Compound	Space group	Case	Functional	Remark	Result
tetragonal Nb4N3	I4/mmm	germanium atom occupying a nitrogen lattice site (Ge_N), most stable of the symmetry-inequivalent sites	DFT-r2SCAN	-	Ge Bader charge -1.29 e; μ(Ge) 0 μB; V_rel 14.2 Å3; shortest Ge-Nb interatomic distance 2.41 angstrom; shortest Ge-N interatomic distance 3.10 angstrom
Ge_i in amorphous W36Si14N50	-	relaxed from the largest voids, site-averaged	DFT-r2SCAN	a learned potential made the glass	Ge Bader charge in the transition state for the lowest-barrier migration hop 0.45 e; QTAIM atomic volume of Ge at the saddle point of the hop with the smallest migration barrier 16.9 Å3; local moment on the Ge atom at the top of the lowest migration barrier 0 μB; d_NN(Ge) at the saddle point of the lowest-barrier hop 2.03 angstrom
tetragonal Ta4N5	I4/m	germanium atom occupying a tantalum lattice site (Ge_Ta)	DFT-r2SCAN	-	Ge Bader charge 1.97 e; μ(Ge) 0 μB; V_rel -0.3 Å3; shortest Ge-N interatomic distance 2.04 angstrom
Ge_i in amorphous Ni50Zr50	-	relaxed from the largest voids, site-averaged	DFT-r2SCAN	a learned potential made the glass	Ge Bader charge in the transition state for the lowest-barrier migration hop -0.90 e; QTAIM atomic volume of Ge at the saddle point of the hop with the smallest migration barrier 19.5 Å3; local moment on the Ge atom at the top of the lowest migration barrier 0 μB; d_NN(Ge) at the saddle point of the lowest-barrier hop 2.29 angstrom
Ge_i in amorphous Ni55W45	-	relaxed from the largest voids, site-averaged	DFT-r2SCAN	a learned potential made the glass	Bader charge of Ge at rest -0.19 e; Bader volume of Ge at rest 13.9 Å3; magnetic moment of Ge at rest 0 μB; d_min(Ge–X) at rest, X = any neighbouring atom 2.34 angstrom
TaN	P-6m2	Ge migration by the vacancy mechanism, on N's site, paired with a vacancy of N	DFT-r2SCAN	-	Bader charge of Ge in the lowest-energy configuration -1.05 e; local magnetic moment on Ge in the most stable configuration 0 μB; relaxation volume Ω_rel of the lowest-energy state 13.6 Å3; minimum Ge-Ta distance in the ground state 2.35 angstrom; minimum Ge-N distance in the ground state 2.94 angstrom
adsorbate-free Ge(100) with buckled Ge-Ge dimers in a p(2×2) arrangement	-	surface Ge atom (bonded to 3 Ge, and to N of the adsorbate; 0.6 Å below the adsorbate-free surface's top heavy atom) beside the adsorbed product of the step Hf(NMe2)3* → Hf(NMe2)2* + NMe2* (earlier: Hf(NMe2)4 dissociates at its bond to NMe2), adsorbate coverage of 0.78 per nm²	r²SCAN on r²SCAN+rVV10 geometries	the product may have lower forms	Bader charge on Ge in the ground state 0.17 e; Bader charge on Ge in the core-hole state, including the charge of the hole -0.05 e
tetragonal Ti2CN	I4_1/amd	germanium atom occupying a carbon lattice site (Ge_C), chemically ordered alloy	DFT-r2SCAN	-	Ge Bader charge -1.11 e; μ(Ge) 0 μB; V_rel 12.7 Å3; shortest Ge-Ti interatomic distance 2.32 angstrom
bare Si0.5Ge0.5(100) in the p(2×2) buckled-dimer reconstruction	-	surface Ge atom (bonded to 3 Si, and to Si of the adsorbate; 0.4 Å below the adsorbate-free surface's top heavy atom) beside reacted SiH2Cl2 (split into ClH2Si (on Ge) and Cl (on Si)), adsorbate coverage of 0.82 per nm²	r²SCAN on r²SCAN+rVV10 geometries	one random arrangement of the alloy; other products may be lower	Bader charge on Ge in the ground state -0.36 e; Bader charge on Ge in the core-hole state, including the charge of the hole -1.16 e
clean (0001) surface of cobalt	-	Ge atom (in GeH3; bonded to 3 H, and to 3 Co of the surface) of the adsorbed product of the step GeH4 → GeH3* + H*, adsorbate coverage of 1.19 per nm²	r²SCAN on r²SCAN+rVV10 geometries	the product may have lower forms	Bader charge on Ge in the ground state 0.75 e; Bader charge on Ge in the core-hole state, including the charge of the hole 0.56 e; ΔN_Bader of the adsorbate (core-hole state minus ground state, overestimates charge transfer) 0.89
hexagonal Ti2AlC	P6_3/mmc	germanium in an interstitial position (Ge_i)	DFT-r2SCAN	-	Ge Bader charge -2.36 e; μ(Ge) 0 μB; V_rel 9.8 Å3; shortest Ge-Al interatomic distance 2.39 angstrom; shortest Ge-Ti interatomic distance 2.83 angstrom
hexagonal La2O3	-	germanium–nitrogen complex (Ge_La–N_O), charge +2, on the O site with 4 La at 2.37 to 2.45 Å, atom: Ge with 3 O at 1.79 to 1.81 Å and 1 N at 1.86 Å, part of the defect	DFT-r2SCAN	-	ground-state Bader charge of Ge 2.24 e